[r2SCAN on r2SCAN+rVV10 geometries] hydroxylated (-111) face of monoclinic-phase HfO2 bearing 2.3 terminal and 2.3 bridging OH groups per square nanometer, surface O atom (bonded to 2 Hf, and to C of the adsorbate; 0.8 Å below the adsorbate-free surface's top heavy atom) beside intact adsorbed HCHO, coverage 0.76 per nm² (remark: a bond of the surface opens): Bader charge of O (ground state) = -1.25 e, Bader charge of O (with the core hole, counting its charge) = -0.75 e
[r2SCAN on r2SCAN+rVV10 geometries] bare monoclinic ZrO2(-111), O atom (bonded to C, and to Zr of the surface; O-C 1.17 Å, O-surface Zr 2.43 Å; one of 2 alike) of intact adsorbed W(CO)6, coverage 0.75 per nm²: Bader charge of O (ground state) = -1.23 e, Bader charge of O (with the core hole, counting its charge) = -0.76 e, adsorbate's gain of Bader electrons with the core hole (which overstates the charge transfer) = 0.16, range of the initial-state O 1s shifts over the like atoms (highest less lowest) = 0.17 eV